DFT results

diamond-cubic germanium, substitutional W impurity (W(Ge)) / r²SCAN (remark: this charge state isn't settled) / QTAIM charge of the W atom with the defect in the -1 charge state 0.47 e
tetragonal PTO [P4mm], Co replacing Ti (Co(Ti)), chemical potentials referenced to the elemental phases / rev-vdW-DF2 with HSE06 band edges (remark: not checked against measurements) / formation energy with the Fermi level at midgap 6.87 eV / q minimizing the formation energy E_f(q) at E_F = E_g/2 above the VBM -1 e